Calculated properties

1. amorphous In-Ga-Zn-O (In:Ga:Zn = 1:2:1), O atom (bonded to 2 Ga and 1 Zn; to 2 Ga without the defect; 3.16 Å from the defect) at interstitial H (charge -1; as H on metal; nearest metals Ga at 1.5 Å, Zn at 2.3 Å, Ga at 3.1 Å, Ga at 3.2 Å and Ga at 3.2 Å): DFT-r2SCAN (remark: not checked against measurements; a learned potential made the glass; usually not the lowest form at this charge; without the cell's charged background, about 0.2 eV higher per unit of positive charge; with the core hole its sign may differ) initial-state O 1s binding-energy shift (relative to its element's mean in the defect-free film) -0.28 eV, initial-state O 1s binding-energy shift (relative to the same atom without the defect) 0.64 eV
2. oxygen vacancy (V_O) in the vicinity of the Al2SiO5/GaN(0001) interface, 5.0 Å into the amorphous Al2SiO5 from interface 1, the Ga face, (0001), of GaN against Al2SiO5, total charge 0, reaction: the O vacancy + H2 → 2 H on its cations: HISS + transition-state theory with a kT/h prefactor (remark: one path at one site in one model; may include a change elsewhere in the stack; not checked against measurements) log10 of the zero-point-corrected forward rate per second (at 125 °C) -11.8, log10 of the zero-point-corrected forward rate per second (at 400 °C) -1.5, log10 of the zero-point-corrected reverse rate per second (at 125 °C) -20.1, log10 of the zero-point-corrected reverse rate per second (at 400 °C) -6.4
3. H–I bond scission in HI* to give H* and I* on Si-terminated tetragonal WSi2(112) in the presence of 4.8 preadsorbed Cl per nm², periodic surface cell of 1.24 square nanometres: harmonic transition-state theory on rev-vdW-DF2 (remark: this method missed its lab check on clean surfaces' barriers; the surface itself rearranges; the layer rearranges into a higher form than its reference, and a lower one may exist) log10 of the backward rate constant in s⁻¹ (300 °C, per site at unit coverages) 2.6
4. the reaction Ti(N(CH3)2)3Cp(g) + 2/3 Si3H8(g) → TiSi2(s) + CpH(g) + 3 CH3NCH2(g) + 11/3 H2(g): CCSD(T) with measured sublimation enthalpies and rev-vdW-DF2's formation energy of the solid reaction enthalpy at 298 K 3.13 eV
5. ferroelectric Pca2_1 Hf0.5Zr0.5O2(001) film sandwiched between O-terminated RuO2(100) electrodes under short-circuit conditions, 8 cation planes thick, ordered alloy, rutile RuO2 strained to fit the film, abrupt single-domain model, polarization counted from cubic fluorite, with 1/2 H added for each outermost cation at its top interface, at the bottom electrode: r2SCAN+rVV10 (remark: this method missed its lab check; an electrode reconstructed; sensitive to spin; includes any change in the interface's bonding) change in the electron barrier on polarization switching (pointing away from the electrode minus toward it) 1.61 eV, effective screening length 0.192 Å
6. bare Cu(100), Mo atom (in C5MoO5; bonded to 5 C, and to 4 Cu of the surface) of reacted Mo(CO)6 (split into C5MoO5 (on Cu) and CO (on Cu)), coverage 0.99 per nm²: PBEsol ΔSCF on r2SCAN+rVV10 geometries (remark: its lab check passed, but had no case like this; its calibration, in a metal, may not carry over; other products may be lower; less sure for a transition metal in a compound) core-level Mo 3d5/2 binding energy (from the Fermi level, calibrated to one measured line) 227.93 eV
7. Si2CN4 (space group Aea2), point defect Fe_{Si}: DFT-HSE06 (remark: this method missed its lab check on levels) zero phonon line (hole capture at charge -2) 3.84 eV, relaxation energy (hole capture at charge -2) 0.71 eV, mean phonon energy (hole capture at charge -2) 110 meV, lower bound on the Huang Rhys factor (hole capture at charge -2) 6.5, classical barrier to nonradiative capture (hole capture at charge -2) 3.45 eV, emission peak if radiative (hole capture at charge -2) 3.13 eV
8. hydroxyl-terminated alpha-Al2O3(0001) with 5.1 terminal and 5.1 bridging OH groups per square nanometer, reacted HBr (split into Br (on Al) and H (on O)), areal coverage of 0.73 per square nanometer: r2SCAN on r2SCAN+rVV10 geometries (remark: other products may be lower) shift of the vacuum level by the adsorbate (relative to the adsorbate-free surface) -0.24 eV